First-principles data

With r²SCAN, we obtain for Sc₃AlO (scandium aluminum oxide) in Pm3̄m a G of 70 GPa and an E of 174 GPa.
Calculations on MnRuAs (manganese ruthenium arsenide) in Pnma with r²SCAN yield a mass density of 8.52 g cm⁻³, a cohesive energy of the solid of 4.50 eV per atom and an electronic DOS g(E_F) of 0.12 per eV per atom.
With HSE06 fit to orders, Monte Carlo, we obtain for LuFe₂CrO₆ (lutetium iron chromium oxide) in R3 (transition: Curie) a Curie temperature T_C from exchange parameters fitted to HSE06 energies of magnetic configurations of 463 K.
With r²SCAN+U, we obtain for MnTcO₃ (manganese technetium oxide) in R3c a total magnetic moment per atom of 0.00 Bohr magnetons per atom.
With r²SCAN, we obtain for SiTe₂ in I4̄2d a mass density of 4.53 g cm⁻³ and a cohesive energy of the solid of 3.17 eV per atom. Experimentally, SiTe2 (phase not stated) has a density of 4.39 g/cm³.
Calculations on orthorhombic Y₂TiO₅ with r²SCAN+rVV10 yield a volume per atom of 12.8 Å^3/atom.
With r²SCAN+rVV10, we obtain for Bi₂GeSe₅ in C2/c a total magnetic moment per atom of 0.00 Bohr magnetons per atom.
Calculations on Mn₂Ni₂SiAs in R3m with r²SCAN yield a largest atomic magnetic moment of 3.51 Bohr magnetons, a J_s of 0.98 T, a Fermi-level spin polarization magnitude of 54 % and a magnetic energy difference ΔE = E_other − E_FM (lowest-energy other order) of 211 meV per magnetic atom.
With r²SCAN+rVV10, we obtain for Ni4Bi2S in P4/mmm a mass density of 8.65 g cm⁻³, a formation energy ΔE_cp relative to the most competing phases of 151 meV atom⁻¹, a cohesive energy of the solid of 4.00 eV per atom and an electronic DOS g(E_F) of 0.63 per eV per atom.
With r²SCAN, we obtain for Ba₂MgO₃ (barium magnesium oxide) in C2/c a volume per atom of 17.7 Å^3/atom.
With r²SCAN, we obtain for a (010)-oriented Sr₄Y₄Mn₂Fe₃Zr₃O₂₄ surface in Cc an ionization potential of 4.99 eV.
With r²SCAN, we obtain for the Fe-Ni compound FeNi₂ in Cmcm a mass density of 8.72 g cm⁻³, a formation energy ΔE_cp relative to the most competing phases of 55 meV atom⁻¹, a cohesive energy of the solid of 4.72 eV per atom and an electronic DOS g(E_F) of 0.53 per eV per atom. In experiments on FeNi2 (awaruite, Pm-3m), the density is 8.1 g/cm³ (natural mineral, specific gravity, minor Co, S and SiO2).
With r²SCAN, we obtain for La2PtO5 in P21/c a ΔH_f of -2.61 eV per atom.
With r²SCAN, we obtain for the Zr-Fe-Bi compound ZrFeBi in F4̄3m (remark: the magnetic order is undecided) a total magnetic moment per atom of 0.34 Bohr magnetons per atom.
With r²SCAN+DMFT at 600 K with a fixed double counting, we obtain for MnFeGe (manganese iron germanide) in P3̄m1 (double counting: fixed, kelvin: 600) a DMFT magnetic-ion character of the band-edge states (lesser of the two edge values, 0 if there is no gap or a broad band defines it) of 0.00 %.
With r²SCAN, we obtain for MgIn₂S₄ (magnesium indium sulfide) in Fd3̄m a total magnetic moment per atom of 0.00 Bohr magnetons per atom.